{"compound": "tantalum niobium sulfide Ta5NbS8", "space_group": "Pm", "system": "under 4.5 GPa pressure", "method": "MACE-MPA-0 (machine-learned potential)", "cell volume per atom [Å³ per atom]": 18.5}
{"compound": "Bi2S2Sb", "space_group": "C2/m", "system": "+1.5% (001) biaxial strain", "method": "CHGNet 0.3.0 (machine-learned potential)", "ΔE vs. the undeformed cell [meV per atom]": 0.233, "direction-averaged in-plane stress σip (positive for tension) [GPa]": 0.087}